With PBEsol + Boltzmann transport with a constant relaxation time, we obtain for C40 VSi2 (space group P6222) (r2SCAN structure) (remark: the same calculation in r2SCAN missed its lab check on Hall coefficients for a constant mean free path) an ordinary weak-field Hall coefficient at 295 K (negative if electron-like) (field along a) of -3.50 ×10⁻¹⁰ m³/C, an ordinary weak-field Hall coefficient at 295 K (negative if electron-like) (field along c) of 0.228 ×10⁻¹⁰ m³/C and an ordinary weak-field Hall coefficient at 295 K (negative if electron-like) (averaged over directions) of -2.26 ×10⁻¹⁰ m³/C.